First-principles data

PBEsol ΔSCF on r2SCAN+rVV10 geometries gives a C atom (in a molecule with no bond to the surface; bonded to 3 H and N; one of 8 alike) of intact adsorbed Mo(NMe2)4 on amorphous SiO2 with a surface OH density of 4.1 nm⁻² (at a coverage of 0.69/nm²) (remark: not checked against measurements; one small patch, and a learned potential made the glass; the surface is metastable, as it has a lower form; at best metastable, as a reacted form is lower) a core-level C 1s binding-energy shift (relative to C bonded to 3 H and N in gaseous Mo(NMe2)4) of 0.23 eV.